Computed values

Formula; Symmetry; System; Theory; Remark; Result; experiment
Cu2ZnSnS4; I-42m; -; GW (G₀W₀@r2SCAN); -; "calculated widest gap near the Fermi level 0.500 eV; calculated gap between filled and empty levels 0.500 eV"; -
antifluorite Mg2Ge; Fm-3m; Y substituting for Mg, 1 in 32; r2SCAN+D3(BJ)-ATM+SOC; -; "calculated widest gap near the Fermi level 0.490 eV; calculated gap between filled and empty levels 0.000 eV"; undoped Mg2Ge (CaF2 type, Fm-3m): band gap 0.57 eV (indirect, optical)
In₂Sc₃YN₆; No. 10; neutral V_{N} center (next to 4 In and 2 Sc), 24-atom supercell; DFT-HSE06; -; "calculated widest gap near the Fermi level 0.318 eV; calculated gap between filled and empty levels 0.000 eV"; -
SbSI; No. 12; neutral Heᵢ center, 36-atom supercell; DD-r2SCANH; -; "calculated widest gap near the Fermi level 2.173 eV; calculated gap between filled and empty levels 2.173 eV"; undoped SbSI (phase not stated): optical gap 1.88 eV (single crystal, light polarized parallel to spontaneous polarization, optical absorption)
SnSi5C6; C222; P substituting for C (next to 4 Si), 1 in 12; DFT-r2SCAN; -; "calculated widest gap near the Fermi level 1.173 eV; calculated gap between filled and empty levels 0.000 eV"; -
zinc-blende CdSe; F-43m; -; DFT (LDA); -; "calculated widest gap near the Fermi level 0.249 eV; calculated gap between filled and empty levels 0.249 eV"; band gap 1.67 eV (zincblende)
ZnHgMgS₃; No. 5; Sb_{Hg} center, 1 out of 5; evGW0@r2SCAN; doubtful; calculated widest gap near the Fermi level 1.301 eV; -
Sn₃Si₁₃; No. 8; -; DFT-HSE06; -; "calculated widest gap near the Fermi level 0.461 eV; calculated gap between filled and empty levels 0.461 eV"; -
In4Ga3P6As; R3m; Sb substituting for P (site 1 of 6), 1 in 18; GW (G₀W₀@PBEsol); -; "calculated widest gap near the Fermi level 0.838 eV; calculated gap between filled and empty levels 0.838 eV"; -
In5Ga3Te4Se4; Pm; S substituting for Te (site 4 of 4), 1 in 8; DFT (LDA); doubtful; calculated widest gap near the Fermi level 0.251 eV; -
NiRu₂Ba₃O₉; No. 164; -; DFT-HSE06; not the ground state; "calculated widest gap near the Fermi level 1.806 eV; calculated gap between filled and empty levels 1.806 eV; largest spin moment on one atom 1.783 μB"; -
KNa2AsS4; I-42m; neutral As-on-Na antisite, 32-atom cell; DFT-PBEsol; -; "calculated widest gap near the Fermi level 0.914 eV; calculated gap between filled and empty levels 0.743 eV"; -
Li2TlAlSe4; I-4; neutral Li vacancy (site 1 of 2), 32-atom cell; DFT-PBEsol; doubtful: the moment doesn't fit the electron count, so bands are partly filled on this k-mesh; "calculated widest gap near the Fermi level 1.327 eV; calculated gap between filled and empty levels 0.000 eV"; -
ZnCd₂S₂Se; No. 146; Te_{Se} center (next to 4 Cd), 1 out of 4; HISS+SOC; -; "calculated widest gap near the Fermi level 1.947 eV; calculated gap between filled and empty levels 1.947 eV"; -
AgAt; No. 216; neutral V_{At} center, 32-atom supercell; MGGAC; -; "calculated widest gap near the Fermi level 0.609 eV; calculated gap between filled and empty levels 0.000 eV"; -
SnMo₂S₆; No. 156; neutral Sn_{S} center (site 4 of 6), 36-atom supercell; DFT-HSE06; -; "calculated widest gap near the Fermi level 0.332 eV; calculated gap between filled and empty levels 0.332 eV"; -